| compound | symmetry | case | functional | remark | result |
|---|---|---|---|---|---|
| NbO(NH₂)₂⁺ formation via neutral loss of NH₂ from NbO(NH₂)₃⁺ in the gas phase | - | - | ωB97M-V//ωB97X-D3(BJ) | not checked against measurements | dissociation energy at 0 K 2.26 eV |
| clean amorphous Al₂O₃ | - | surface Al atom (bonded to 3 O, and to Cl of the adsorbate; 0.2 Å below the adsorbate-free surface's top heavy atom) beside reacted TiCl4 (split into Cl3Ti (on Al and O) and Cl (on Al)), adsorption density 0.90 nm⁻² | r2SCAN ΔSCF on r2SCAN+rVV10 geometries | its lab check passed, but had no case like this; one small patch, and a learned potential made the glass; other products may be lower | core-level Al 2p3/2 binding-energy shift (relative to the substrate's own line) 0.42 eV; initial-state part of the Al 2p3/2 shift (relative to the substrate's own line) 0.33 eV; final-state (screening) part of the Al 2p3/2 shift (relative to the substrate's own line) 0.09 eV |
| decomposition of adsorbed CH₂CHC to adsorbed CH₂ and CHC over Co/Si-terminated CoSi(100) with 15.4 preadsorbed silicon atoms per square nanometer | - | simulation cell of 1.17 nm² in the surface plane | optB88-vdW//rev-vdW-DF2 | the same calculation in rev-vdW-DF2 missed its lab check on clean surfaces' barriers; the surface itself rearranges; the barrier may be too high, as the path starts above the reactants' lowest state | reverse activation barrier from the separately adsorbed products 2.75 eV |
| ZB gallium arsenide | - | Bi on the Ga site | DFT (r2SCAN) | - | unpaired electrons (charge +2) 0.0; unpaired electrons (charge +1) 1; unpaired electrons (charge 0) 0.0; local moment on the Bi atom (charge +1, in its PAW sphere) 0.01 μB |
| Si(OEt)4 adsorbed on hydroxylated monoclinic ZrO2(-111), with 4.5 bridging OH per nm² | - | 0.75 intact molecules per nm² | HSE06-D3//r2SCAN+rVV10 | not checked against measurements; a bond of the surface opens | adsorption energy (negative if bound) -2.70 eV |
| surface decomposition of MoO₂Cl₂* to MoO₂Cl* + Cl* on the Si termination of tetragonal-phase MoSi₂(112) | - | - | harmonic transition-state theory on r2SCAN+rVV10//rev-vdW-DF2 | the same calculation in rev-vdW-DF2 missed its lab check on barriers | log10 of the forward rate constant in s⁻¹ (200 °C) 13.0; log10 of the forward rate constant in s⁻¹ (300 °C) 13.0; log10 of the forward rate constant in s⁻¹ (400 °C) 13.0; log10 of the reaction probability per collision from the gas (300 °C) 0.0 |
| TiO₂ (rutile) | - | (111) film strained 50% of the way to the lattice of SnO2, space group Cc, the ideal rutile cell's axes a ≤ b | PBEsol on r2SCAN+rVV10 geometries | not checked against measurements | mean Born effective charge of Ti along a 5.87 e; mean Born effective charge of Ti along b 5.87 e; mean Born effective charge of Ti along c 7.47 e; mean Born effective charge of O along a -2.94 e; mean Born effective charge of O along b -2.94 e; mean Born effective charge of O along c -3.73 e |
| amorphous In-Zn-O with In:Zn = 1:1 | - | In atom (neighbours O at 2.11, 2.15, 2.26 and 2.28 Å; H at 1.76 Å; nearest metal Zn at 3.00 Å; 1.76 Å from the defect) at an O vacancy holding one H (charge +1; as H on metal; the missing O was bonded to 3 In and 1 Zn; nearest metals In at 2.0 Å, In at 2.3 Å, In at 2.5 Å, Zn at 2.6 Å and Zn at 2.6 Å) | DFT (r2SCAN) | not checked against measurements; a learned potential made the glass; without the cell's charged background, about 0.2 eV higher per unit of positive charge; with the core hole its sign may differ | initial-state In 1s binding-energy shift (relative to its element's mean in the defect-free film) 0.15 eV; initial-state In 1s binding-energy shift (relative to the same atom without the defect) 0.13 eV |
| amorphous HfO2 with 6.7 OH per nm² | - | reaction [C6H6N]* + Hf(MeCp)2Me2 → Me* + [C6H6N]Hf(MeCp)2Me (Hf(MeCp)2Me2 = dimethylbis(methylcyclopentadienyl)hafnium) at a full inhibitor layer of aniline (bound by aniline + OH* → C6H6N* + H2O; 4.2 per nm²), 1.19 nm² cell, gas at 10 Pa | transition-state theory on HSE06-D3(BJ)//r2SCAN+rVV10 | not checked against measurements; a higher saddle may lie on the way; crowded by its periodic images; from a constrained structure, not a true saddle; one patch of a glass that a learned potential made; with estimated vibrations | Arrhenius activation energy of the reaction from the adsorbed state (250 °C) 2.26 eV; log10 of the rate constant of the reaction from the adsorbed state in s⁻¹ (250 °C) -10.5 |
| clean (001) surface of silicon with 2×1 periodicity | - | reaction AsH2C(CH3)3(g) → AsHC(CH3)3* + H* (dissociative adsorption) at the two atoms of one dimer (bare Si and bare Si), 2.36 nm² slab cell | r2SCAN+rVV10 | - | zero-point correction to the activation barrier (from the adsorbed state) -0.08 eV; zero-point correction to the transition-state energy (relative to the separated reactants) -0.05 eV; zero-point correction to the adsorption energy before reaction 0.03 eV; zero-point correction to the reaction energy (from the separated reactants to the product) 0.03 eV |
| zinc-blende InSb | F-43m | Ni on In's site | DD-RSH-CAM | this charge state isn't settled | distance from the Ni atom to its nearest neighbour, Sb (charge -1) 2.67 Å; displacement of the Ni atom from the lattice site (charge -1) 0.05 Å |
| 2H-molybdenum disulfide | P6₃/mmc | vacant Mo site adjacent to a vacant S site, 2H polytype, at the measured lattice, charge 0, atom: S with 2 Mo at 2.28 Å, part of the defect | r2SCAN ΔSCF | such values missed their lab check, which had only other elements; less sure, as charge may have moved towards the hole | core-level S 2p binding-energy shift (relative to the perfect crystal) 0.06 eV; final-state (screening) part of the S 2p shift (relative to the perfect crystal) -0.20 eV |
| polar orthorhombic (Pca21) HfO2 with La on 3.12% of the cation sites and F on 1.56% of the anion sites | - | stress-free, one quasi-random Hf31LaO63F cell | DFT-PBEsol | not checked against measurements | Hill bulk modulus 215 GPa; Hill shear modulus 109 GPa |
| reaction 5 NiAl(s) + Ni(PF3)4(g) → 4 AlF3(s) + 3 Ni2P(s) + AlP(s) | - | - | r2SCAN+rVV10//rev-vdW-DF2 | this method missed its lab check, putting depositions too far uphill | electronic reaction energy -20.41 eV; reaction free energy with each gas at 1 bar (200 °C) -18.73 eV; reaction free energy with each gas at 1 bar (300 °C) -18.38 eV; reaction free energy with each gas at 1 bar (400 °C) -18.04 eV |
| gaseous [GaI3]2 | - | name: gallium triiodide dimer | ωB97M-V//ωB97X-D3(BJ) | - | change in the cation's energy on relaxing from the neutral's geometry (the cation is rearranged) -0.89 eV; change in the anion's energy on relaxing from the neutral's geometry (the anion is rearranged) -1.02 eV |
| AlMe3 adsorbed on bare wurtzite ZnO(10-10) | - | 0.75 intact molecules per nm² | RPBE-D3//r2SCAN+rVV10 | not checked against measurements; counts from the monomer, though the vapour can be largely dimers; at best metastable, as a reacted form is lower in r2SCAN+rVV10 | adsorption energy (negative if bound) -2.31 eV |
| gas-phase oxidative addition RhCp + HI → RhHCpI | - | - | PW6B95-D3(BJ)//ωB97X-D3(BJ) | the same calculation in ωB97M-V missed its lab check on transition metals' reaction enthalpies | reaction enthalpy at 298 K -218.9 kJ/mol |
| α-cristobalite SiO2(101) with 4.9 single silanols per nm² | - | reaction O-SiCl3* + H2O → O-SiCl2(OH)* + HCl (co-reactant's ligand exchange; following O-H* + SiCl4 → O-SiCl3* + HCl; the grafted Si is bonded to one O of the surface), 1.63 nm² cell | ωB97M-V//r2SCAN+rVV10 | r2SCAN+rVV10 missed its lab check on barriers; a higher saddle may lie on the way | activation barrier (from the adsorbed state) 0.81 eV; transition-state energy (relative to the separated reactants) 0.14 eV; reverse barrier (from the adsorbed products) 0.92 eV |
| MoO₂Br₂(ads) → MoOBr₂(ads) + O(ads) on Mo(110) at an O precoverage of 8.0 nm⁻² | - | simulation cell of 1.12 nm² in the surface plane | harmonic transition-state theory on r2SCAN+rVV10//rev-vdW-DF2 | the same calculation in rev-vdW-DF2 missed its lab check on clean surfaces' barriers; the barrier may be far too high, as the path may not begin at the reactant's lowest pose; the saddle has no imaginary mode on a rigid slab; the layer rearranges into a higher form than its reference, and a lower one may exist | log10 of the backward rate constant in s⁻¹ (300 °C, per site at unit coverages) 8.3; log10 of the reaction probability per collision from the gas (300 °C, if the layer doesn't block it) 0.0 |
| β-Si₃N₄(0001) with 6.0 OH/nm² and 6.0 NH/nm² | - | reaction N-H* + Hf(OiPr)4 → N-Hf(OiPr)3* + iPrOH (Hf(OiPr)4 = tetraisopropoxohafnium), cell footprint 1.50 nm², gas pressure set to 10 Pa | transition-state theory on rev-vdW-DF2//r2SCAN+rVV10 | this method missed its lab check on sticking probabilities; a lower path may exist; the slab has a lower form; with estimated vibrations | log10 of the net rate per site in s⁻¹, ignoring competing reactions (150 °C) -2.6; log10 of the net rate per site in s⁻¹, ignoring competing reactions (250 °C) -3.1; log10 of the net rate per site in s⁻¹, ignoring competing reactions (350 °C) -3.4; log10 of the net rate per site in s⁻¹, ignoring competing reactions (450 °C) -3.6 |
| amorphous indium gallium zinc oxide with an atomic ratio of In:Ga:Zn = 1:1:4 | - | Ga atom (bonded to 4 O; 3.73 Å from the defect) at an O vacancy holding one H (charge -1; as H on metal; the missing O was bonded to 1 In and 2 Zn; nearest metals Zn at 1.9 Å, Zn at 1.9 Å, In at 2.5 Å, Zn at 3.0 Å and Ga at 3.1 Å) | HSE06 on r2SCAN geometries | such values missed their lab check; a learned potential made the glass; metals trap two of the electrons, and in HSE06 such forms are almost never as stable as charge +1; includes a lasting rearrangement of the glass | quadrupole coupling C_Q of ⁷¹Ga -14.1 MHz |
| the reaction Zn(acac)* → Zn* + acac* on Ir(111) | - | acac: acetylacetonate | RPBE//rev-vdW-DF2 | - | activation barrier from the adsorbed reactant 0.65 eV |
| surface step Ti(C₂H₅)(CH₃)Cl₂* + H* → Ti(CH₃)Cl₂* + C₂H₆* on γ-TiAl(110) terminated by Al | - | - | harmonic transition-state theory on rev-vdW-DF2 | this method missed its lab check on barriers; a much lower path may exist | log10 of the forward rate constant in s⁻¹ (200 °C, per site at unit coverages) -1.1; log10 of the forward rate constant in s⁻¹ (300 °C, per site at unit coverages) 1.4; log10 of the forward rate constant in s⁻¹ (400 °C, per site at unit coverages) 3.3; log10 of the backward rate constant in s⁻¹ (300 °C, per site at unit coverages) 0.9 |
| the reaction SiF3* → SiF2* + F* on Si/Ti-terminated C54-TiSi2(131) (axes a < b < c) | - | - | harmonic transition-state theory on rev-vdW-DF2 | this method missed its lab check on barriers | log10 of the forward rate constant in s⁻¹ (200 °C) 11.6; log10 of the forward rate constant in s⁻¹ (300 °C) 11.8; log10 of the forward rate constant in s⁻¹ (400 °C) 11.9; log10 of the backward rate constant in s⁻¹ (300 °C, per site at unit coverages) 7.0 |